Calculated properties

We ran r²SCAN on an Y₄CN(101) slab (No. 74) (terminated by N over 3 Y) and found that its vacuum work function is 3.8 eV.